compound; space group; system; functional; remark; result
ferroelectric orthorhombic hafnium oxide; -; vacancy-N pair (Va_O–N_O), charge 0, spin 1/2, on the O site with 3 Hf at a mean 2.10 Å and the O site with 4 Hf at a mean 2.18 Å, about C1 symmetry, nucleus: N with 4 Hf at 2.07 to 2.21 Å, part of the defect, 4.47 Å from the atom with the most spin; r²SCAN on HSE06 geometries; the electron may be partly the host's own; site spin magnetisation (Voronoi-cell integration) 0.064 electrons
disilicon dinitride oxide; Cmc21, #36; antisite N on the O sublattice (N_O), charge +1, spin 1, about Cs symmetry, nucleus: Si with 1 O at 1.62 Å and 3 N at 1.71 to 1.74 Å, 4.17 Å from the atom with the most spin, mean of 2 alike; PBEsol on HSE06 geometries; HSE06, which gave the structure, may spread the hole too far; site spin magnetisation (Voronoi-cell integration) 0.004 electrons
β-silicon nitride; -; Pt on the Si site (Pt_Si), charge +1, spin 1/2, about Cs symmetry, nucleus: Si with 4 N at 1.72 to 1.73 Å, 3.15 Å from the atom with the most spin, mean of 2 alike; DD-PBE0 on HSE06 geometries; -; site spin magnetisation (Voronoi-cell integration) 0.007 electrons
diamond cubic silicon; Fd-3m, #227; C-Sb pair (C_i–Sb_Si), charge +2, spin 1/2, about Cs symmetry, nucleus: Si with 4 Si at 2.33 to 2.36 Å, 3.36 Å from the atom with the most spin, mean of 2 alike; DD-PBE0 on HSE06 geometries; -; site spin magnetisation (Voronoi-cell integration) 0.034 electrons
4H-silicon carbide; -; O-B pair (O_i–B_Si), 4H polytype, charge 0, spin 1/2, on the hexagonal site of Si, about C1 symmetry, nucleus: Si with 4 C at 1.87 to 1.89 Å, 4.52 Å from the atom with the most spin; r²SCAN on HSE06 geometries; -; site spin magnetisation (Voronoi-cell integration) 0.009 electrons
α-quartz SiO2; P3221; C on O's site next to Ga on Si's site, charge -1, spin 1, about C1 symmetry, nucleus: Si with 3 O at 1.62 to 1.63 Å and 1 C at 1.77 Å, 1.77 Å from the atom with the most spin; DD-PBE0 on HSE06 geometries; -; site spin magnetisation (Voronoi-cell integration) 0.069 electrons
ZB gallium arsenide; -; vacancy-vacancy pair (Va_Ga–Va_As), charge +1, spin 1/2, about Cs symmetry, nucleus: Ga with 4 As at 2.44 to 2.48 Å, 2.45 Å from the atom with the most spin, mean of 2 alike; DFT-HSE06; sensitive to the k-mesh; "site spin magnetisation (Voronoi-cell integration) 0.023 electrons; s-orbital spin population in the atom's PAW sphere -0.002 electrons; PAW-sphere p spin population of the atom 0.011 electrons; integrated d spin density inside the atomic PAW sphere 0.008 electrons"
wurtzite aluminum nitride; P63mc, #186; C on the N site (C_N), charge +1, spin 1, about C1 symmetry, nucleus: Al with 3 N at 1.86 to 1.89 Å and 1 C at 1.97 Å, 1.97 Å from the atom with the most spin; DD-PBE0 on HSE06 geometries; -; site spin magnetisation (Voronoi-cell integration) 0.007 electrons
zircon-type hafnium silicate; -; Al on the Si site (Al_Si), charge 0, spin 1/2, about Cs symmetry, nucleus: Hf with 8 O at 2.09 to 2.35 Å, 2.35 Å from the atom with the most spin; PBEsol on HSE06 geometries; a lower, rearranged state exists; site spin magnetisation (Voronoi-cell integration) -0.007 electrons
IGZO; P2/m, #10; Os on the Ga site (Os_Ga), Ga and Zn ordered in rows, charge +2, spin 1/2, about Cs symmetry, nucleus: Os with 5 O at 1.82 to 2.06 Å, part of the defect and with the most spin; PBEsol on HSE06 geometries; -; site spin magnetisation (Voronoi-cell integration) 0.628 electrons
zinc-blende indium phosphide; F-43m, #216; vacant In site (Va_In), charge -1, spin 1, about C2v symmetry, nucleus: P with 3 In at 2.52 to 2.53 Å, 3.99 Å from the atom with the most spin, mean of 2 alike; DFT-HSE06; "a lower, rearranged state exists; the ground state is unsure"; "site spin magnetisation (Voronoi-cell integration) 0.049 electrons; s-orbital spin population in the atom's PAW sphere 0.006 electrons; PAW-sphere p spin population of the atom 0.025 electrons"